Formula & Space group & System & Method & Remark & Result \\
\hline
bimolecular gas-phase exchange CoCl₂ + AlH(CH₃)₂ → CoHCl + Al(CH₃)₂Cl & - & - & collision-limit rate theory on ωB97M-V//ωB97X-D3(BJ) & not checked against measurements; no saddle was found, and the real rate may be far lower; one step's saddle wasn't found in DFT; the pair may be trapped as a complex & decadic logarithm of an upper limit on the reaction rate constant in cm³ per molecule per second at 100 °C in the high-pressure limit -9.5; decadic logarithm of an upper limit on the reaction rate constant in cm³ per molecule per second at 200 °C in the high-pressure limit -9.4; decadic logarithm of an upper limit on the reaction rate constant in cm³ per molecule per second at 300 °C in the high-pressure limit -9.4; decadic logarithm of an upper limit on the reaction rate constant in cm³ per molecule per second at 400 °C in the high-pressure limit -9.3 \\
Al₃Y & P6₃/mmc, No. 194 & Clᵢ-Vac_Y complex & GGA-PBEsol & not checked against measurements & defect formation energy relative to the lowest-energy Cl site at the Al-rich limit where a native defect becomes spontaneous 0.00 eV; defect formation energy relative to the lowest-energy Cl site at the Y-rich limit where a native defect becomes spontaneous 4.04 eV; defect formation energy relative to the lowest-energy Cl site, with chemical potentials halfway between their extremes 2.01 eV \\